First-principles data

Task: estimate the PET-MAD-S 1.6 (machine-learned potential) result for Ti2VCN2 (I4/mmm, tetragonal).
Answer: heat of formation -1.52 eV atom⁻¹

Task: estimate the DFT (PBE) result for TiWRuIr (P4mm, tetragonal) (remark: doubtful: it includes the strain energy of another functional's geometry).
Answer: heat of formation -0.19 eV atom⁻¹

Q: What does DFT (PBE) give for Cd3HgS4 (P-43m, cubic)?
A: The heat of formation is -0.53 eV atom⁻¹.

Q: What does r2SCAN meta-GGA give for Cs2SnBr4Cl2 (I4/mmm)?
A: The heat of formation is -1.64 eV atom⁻¹.

Q: What does DFT-LDA give for MgZnSe2 (P3m1, trigonal) (remark: doubtful: it includes the strain energy of another functional's geometry)?
A: The heat of formation is -0.93 eV atom⁻¹.

Q: What does r2SCAN meta-GGA give for TaWMoAs3 (P3m1)?
A: The heat of formation is -0.25 eV atom⁻¹.

Q: What does DFT (PBE) give for CdZn2S2Te (P3m1, trigonal)?
A: The heat of formation is -0.59 eV atom⁻¹.

Q: What does r2SCAN meta-GGA give for TlInS2-II (remark: doubtful: it includes the strain energy of another functional's geometry)?
A: The heat of formation is -0.71 eV atom⁻¹.

Task: estimate the r2SCAN meta-GGA result for Zr2HfCN2 (I4/mmm, tetragonal).
Answer: heat of formation -1.71 eV atom⁻¹

Q: What does DFT (PBEsol) give for Ba3PbSe4 (Pm-3m, cubic)?
A: The heat of formation is -1.65 eV atom⁻¹.

Task: estimate the DFT (PBEsol) result for GaAl2PN2 (Cm).
Answer: heat of formation -0.79 eV atom⁻¹

Task: estimate the DFT (PBE) result for Mo2AlN (P63/mmc, hexagonal) (remark: doubtful: it includes the strain energy of another functional's geometry).
Answer: heat of formation -0.30 eV atom⁻¹

Task: estimate the DFT (PBE) result for VWN (P4/nmm, tetragonal).
Answer: heat of formation -0.34 eV atom⁻¹

Task: estimate the PET-OMAD-S (machine-learned potential) result for YZnSn (P63/mmc).
Answer: heat of formation -0.60 eV atom⁻¹

Q: What does DFT (PBEsol) give for AuAg2Sn (P3m1)?
A: The heat of formation is 0.05 eV atom⁻¹.

Task: estimate the r2SCAN meta-GGA result for HfRuPtSi2 (I-4m2, tetragonal).
Answer: heat of formation -0.83 eV atom⁻¹

Q: What does DFT (PBEsol) give for Ga4As3Sb (I-42m, tetragonal)?
A: The heat of formation is -0.25 eV atom⁻¹.

Q: What does revPBE give for RuIrAgCu (P3m1)?
A: The heat of formation is 0.18 eV atom⁻¹.

Task: estimate the DFT (PBEsol) result for Sc3PbS4 (Pm-3m, cubic).
Answer: heat of formation -1.42 eV atom⁻¹

Q: What does r2SCAN meta-GGA give for RuCu2Al (F-43m, cubic) (remark: doubtful: it includes the strain energy of another functional's geometry)?
A: The heat of formation is -0.18 eV atom⁻¹.

Q: What does SCAN give for α-GeTe?
A: The heat of formation is -0.05 eV atom⁻¹.
Measurements on it find a formation enthalpy of -7.8 kcal/mol (298 K).

Q: What does r2SCAN meta-GGA give for KTiS2 (P-3m1, trigonal)?
A: The heat of formation is -1.56 eV atom⁻¹.

Task: estimate the DFT-LDA result for TiNi2Pt (Fm-3m, cubic).
Answer: heat of formation -0.51 eV atom⁻¹

Task: estimate the PET-OMAD-S (machine-learned potential) result for HgZnSe2 (P3m1, trigonal).
Answer: heat of formation -0.41 eV atom⁻¹